Within DFT (r2SCAN), NbMoW6 (Pmmm) (1 + 1 superlattice) is found to have an E_form of -0.03 eV per atom.
Within hybrid DFT (HSE06), BaSrCu2Si4 (Amm2) (1 + 1 superlattice) is found to have an E_form of -0.28 eV per atom.
Pt2Ag3Ti3 (#166) (SL with (m, n) = (1, 1)) was studied in PET-MAD-S 1.6 (machine-learned potential), where its E_form equals -0.25 eV per atom.
SrGeN (#129) was studied in vdW-DF3-opt1, where its E_form equals -0.77 eV per atom.
Mn2WCrTi2 (#99) (SL with (m, n) = (1, 1)) was studied in SCAN (remark: doubtful: the reference from which the result counts may be unsound), where its E_form equals -0.06 eV per atom.
Al4Co6NiFe (#47) (SL with (m, n) = (1, 1)) was studied in r2SCAN-L (remark: doubtful: it includes the strain energy of another functional's geometry), where its E_form equals -0.39 eV per atom.
Within PET-OMAD-S (machine-learned potential), HgAgHf4N2 (#187) (SL with (m, n) = (1, 1)) is found to have an E_form of -1.05 eV per atom.
L10 FeNi (#123) was studied in DFT (LDA), where its E_form equals -0.03 eV per atom.